## CrPt5As (P4/mmm)
DFT (PBEsol) results
lattice constant a: 3.901 Å
lattice constant c: 7.105 Å
density: 16.93 g/cm³
mean distance to the nearest neighbour: 2.595 Å

## Y2Sc6SbAs7 (Imm2)
r2SCAN meta-GGA results
lattice constant a: 7.976 Å
lattice constant b: 11.23 Å
lattice constant c: 7.952 Å
density: 5.101 g/cm³
mean distance to the nearest neighbour: 2.758 Å

## Ta₇Co (Pm3̄)
r2SCAN meta-GGA results
lattice constant a: 5.176 Å
density: 15.88 g/cm³
mean distance to the nearest neighbour: 2.638 Å

## NiCo₅Ge₃ (P6₃/mcm)
DFT (PBEsol) results
lattice constant a: 6.875 Å
lattice constant c: 4.942 Å
density: 9.379 g/cm³
mean distance to the nearest neighbour: 2.349 Å
shortest distance from Ge to its first shell of neighbours: 2.287 Å
longest distance from Ge to its first shell of neighbours: 2.682 Å

## LaYSn₂Sb₂O₁₂ (P31m), +0.75% biaxial strain in the (0001) plane
r2SCAN meta-GGA results
lattice constant a: 5.362 Å
lattice constant c: 10.09 Å
density: 5.954 g/cm³
mean distance to the nearest neighbour: 2.062 Å
shortest distance from La to its first shell of neighbours: 2.321 Å
longest distance from La to its first shell of neighbours: 2.321 Å

## SnSb₂Te₄ (R3̄m), at 1.5 GPa
r2SCAN+rVV10 results
lattice constant a: 4.303 Å
lattice constant c: 41.15 Å
density: 6.589 g/cm³
mean distance to the nearest neighbour: 3.042 Å
shortest distance from Sn to its first shell of neighbours: 3.108 Å
longest distance from Sn to its first shell of neighbours: 3.108 Å
lab value: SnSb2Te4 (trigonal, R-3m) at ambient pressure: a = 4.296, c = 41.546 Å (XRD), density 6.493 g/cm³ (calculated from lattice parameters)

## Sc6AlGaO2 (Fmmm), -1% uniaxial strain along [010]
r2SCAN meta-GGA results
lattice constant a: 6.587 Å
lattice constant b: 8.385 Å
lattice constant c: 12.23 Å
density: 3.918 g/cm³
mean distance to the nearest neighbour: 2.351 Å
shortest distance from Ga to its first shell of neighbours: 3.043 Å

## As₂Te₅ (C2/m)
r2SCAN+D3(BJ) results
lattice constant a: 14.02 Å
lattice constant b: 4.010 Å
lattice constant c: 9.470 Å
density: 5.927 g/cm³
mean distance to the nearest neighbour: 2.720 Å
β of the conventional cell: 124.0 °

## SrCaAg₂AsP (P3̄m1)
HSE06 hybrid DFT results
lattice constant a: 4.447 Å
lattice constant c: 16.11 Å
density: 5.410 g/cm³
mean distance to the nearest neighbour: 2.790 Å
shortest distance from Sr to its first shell of neighbours: 3.292 Å
longest distance from Sr to its first shell of neighbours: 3.378 Å

## HgZnSSe (R3m), -3% biaxial strain in the (0001) plane
DFT (PBEsol) results
lattice constant a: 3.912 Å
lattice constant c: 20.76 Å
density: 6.827 g/cm³
mean distance to the nearest neighbour: 2.410 Å
shortest distance from Hg to its first shell of neighbours: 2.483 Å
longest distance from Hg to its first shell of neighbours: 2.609 Å

## Pb₂SnS₃ (Immm), started as Immm
DFT (PBEsol) results
lattice constant a: 4.132 Å
lattice constant b: 5.850 Å
lattice constant c: 12.41 Å
density: 6.969 g/cm³
mean distance to the nearest neighbour: 2.900 Å
shortest distance from Pb to another atom: 2.926 Å

## ScHfZr6 (P-6m2)
r2SCAN meta-GGA results
lattice constant a: 6.493 Å
lattice constant c: 5.120 Å
density: 6.847 g/cm³
mean distance to the nearest neighbour: 3.169 Å